Al3Co2Rh (P4/mmm) | PBEsol+SOC | density of states within about 0.4 eV of the Fermi level: 0.423 states/eV per atom | largest spin moment on one atom: 0.131 μB | largest orbital moment on one atom, in size: 0.006 μB
SeTeTi (Cm) | rVV10 | density of states within about 0.4 eV of the Fermi level: 0.500 states/eV per atom | highest zone-centre vibration of the computed cell: 266.5 cm⁻¹ | energy of mixing from TiTe2 and TiSe2 in the P-3m1 structure: 7.955 meV/atom
barium bismuth oxide (BaBiO3) (P-1) | LDA | density of states within about 0.4 eV of the Fermi level: 0.084 states/eV per atom
ScPdAg (Fmm2) | LDA | density of states within about 0.4 eV of the Fermi level: 0.552 states/eV per atom
Mg3CdPt4In4 (P-43m) | r²SCAN | density of states within about 0.4 eV of the Fermi level: 0.411 states/eV per atom | highest zone-centre vibration of the computed cell: 239.4 cm⁻¹ | energy of mixing from MgPtIn and CdPtIn in the F-43m structure: -2.167 meV/atom
MoV (P4/mmm), 3 + 3 superlattice | r²SCAN | density of states within about 0.4 eV of the Fermi level: 0.859 states/eV per atom | Drude plasma energy (mean over directions): 6.572 eV | Drude plasma energy (in the basal plane): 7.108 eV | Drude plasma energy (along c): 5.339 eV | resistivity times mean free path, ρλ (mean over directions): 6.962 10⁻¹⁶ Ω m² | resistivity times mean free path, ρλ (in the basal plane): 5.904 10⁻¹⁶ Ω m²
Mo2Ni6Ru3W (C2/m) | rev-vdW-DF2 | density of states within about 0.4 eV of the Fermi level: 0.902 states/eV per atom
As2CuSn (I-42d) | HSE | density of states within about 0.4 eV of the Fermi level: 0.408 states/eV per atom | highest zone-centre vibration of the computed cell: 220.3 cm⁻¹
C6HfTa3V2 (P4mm) | r²SCAN+SOC | density of states within about 0.4 eV of the Fermi level: 0.443 states/eV per atom
Sb4Al4NAs7 (R3m) | r²SCAN+D4 | density of states within about 0.4 eV of the Fermi level: 0.329 states/eV per atom
Ba3O6Ti2 (I4/mmm) | GGA-PBEsol | density of states within about 0.4 eV of the Fermi level: 0.443 states/eV per atom | shear modulus (Hill average): 56.62 GPa | Young's modulus (Hill average): 144.8 GPa | elastic constant C11: 214.5 GPa | elastic constant C12: 99.40 GPa | elastic constant C13: 60.86 GPa
Al5Ru (I4/mcm), on the lattice of CoAl5 | r²SCAN | density of states within about 0.4 eV of the Fermi level: 0.387 states/eV per atom
ZrPd2Al (Immm) | LDA | density of states within about 0.4 eV of the Fermi level: 0.586 states/eV per atom
C6MoSi4Ti (Pmm2) | HSE | density of states within about 0.4 eV of the Fermi level: 0.147 states/eV per atom
orthorhombic iridium monosilicide | r²SCAN | density of states within about 0.4 eV of the Fermi level: 0.381 states/eV per atom
Ba3O9Sc2Zr (P-3m1), +4.5% biaxial strain in the (11-20) plane | rMS-RPBEl | density of states within about 0.4 eV of the Fermi level: 0.784 states/eV per atom
A15 Mo3Sn (Pm-3n) | GGA-PBEsol | density of states within about 0.4 eV of the Fermi level: 0.579 states/eV per atom | shear modulus (Hill average): 111.8 GPa | Young's modulus (Hill average): 289.7 GPa | elastic constant C11: 428.7 GPa | elastic constant C12: 139.1 GPa | elastic constant C44: 94.01 GPa
S8TaV2W (Pmm2), +0.8% biaxial strain in the (010) plane | TM | density of states within about 0.4 eV of the Fermi level: 0.420 states/eV per atom | spin polarisation near the Fermi level: -12.83 % | largest spin moment on one atom: 1.109 μB
VPd3 (R-3m) | HSE | density of states within about 0.4 eV of the Fermi level: 0.479 states/eV per atom | spin polarisation near the Fermi level: 10.40 % | largest spin moment on one atom: 1.908 μB
Ga3Nb2Pd3 (C222) | GGA-PBEsol | density of states within about 0.4 eV of the Fermi level: 0.748 states/eV per atom | highest zone-centre vibration of the computed cell: 234.4 cm⁻¹
B2 AlY | LDA | density of states within about 0.4 eV of the Fermi level: 0.411 states/eV per atom
In2Al4N5As (Cm) | HSE | density of states within about 0.4 eV of the Fermi level: 0.026 states/eV per atom
Ge2PdPt7 (Cm) | GGA-PBEsol | density of states within about 0.4 eV of the Fermi level: 0.578 states/eV per atom | shear modulus (Hill average): 64.54 GPa | Young's modulus (Hill average): 176.6 GPa | highest zone-centre vibration of the computed cell: 265.6 cm⁻¹ | energy of mixing from Pd4Ge and Pt4Ge in the Cmmm structure: -5.091 meV/atom | Poisson's ratio (Hill average): 0.368
S3TeTi2 (Pmn21) | rVV10 | density of states within about 0.4 eV of the Fermi level: 0.429 states/eV per atom | shear modulus (Hill average): 13.84 GPa | Young's modulus (Hill average): 36.40 GPa | Poisson's ratio (Hill average): 0.315
In5GaP5Bi (Pmm2) | r²SCAN | density of states within about 0.4 eV of the Fermi level: 0.058 states/eV per atom
Pt5Se6Te4 (P3m1), +2.25% uniaxial strain along [11-20] | rVV10 | density of states within about 0.4 eV of the Fermi level: 0.370 states/eV per atom | energy relative to the unstrained cell: 3.816 meV/atom | uniaxial stress, positive in tension: 2.344 GPa
C6Ta5Zr (P-3m1) | optB88-vdW | density of states within about 0.4 eV of the Fermi level: 0.302 states/eV per atom
BaMgAl3 (F222) | r²SCAN | density of states within about 0.4 eV of the Fermi level: 0.339 states/eV per atom
Pb5Pt6Sn (R32) | r²SCAN+SOC | density of states within about 0.4 eV of the Fermi level: 0.432 states/eV per atom | energy of mixing from PtSn and PtPb in the P63/mmc structure: -1.403 meV/atom
Ti2WNi (Immm) | r²SCAN+rVV10 | density of states within about 0.4 eV of the Fermi level: 0.603 states/eV per atom
B2 ScZn (Pm-3m) | LDA+U | density of states within about 0.4 eV of the Fermi level: 0.888 states/eV per atom
Sc2ZrTiCu8 (I4/mmm) | PBEsol+SOC | density of states within about 0.4 eV of the Fermi level: 0.449 states/eV per atom | largest spin moment on one atom: 0.389 μB | largest orbital moment on one atom, in size: 0.007 μB